DFT results

With MACE-MPA-0 (machine-learned potential), we obtain for tetragonal Al1 La2 Y1 (space group P4mm, tetragonal) an enthalpy of formation of -0.19 eV/atom.